Calculated properties

- Co2Ni2GeSi3 in Pm, -1% biaxial strain in the (001) plane: PET-OMat-S (machine-learned potential) V/N 12 Å³/atom
- In6P5As in Cm, monoclinic, [001] axis strained uniaxially by +2%: GFN1-xTB (tight binding) strain energy 2.194 meV/atom, axial stress under uniaxial loading (tensile positive) 1.343 GPa
- Pr3CdC in Pm-3m, cubic, cell parameters taken from Pr3AlC: DFT (PBE) average nearest-neighbour interatomic distance 2.701 Å, avg. NN distance at the Cd site (12 neighbors) 3.527 Å
- PtBi4 in P4/nbm: r2SCAN meta-GGA total DOS at the Fermi energy 0.431 states/eV per atom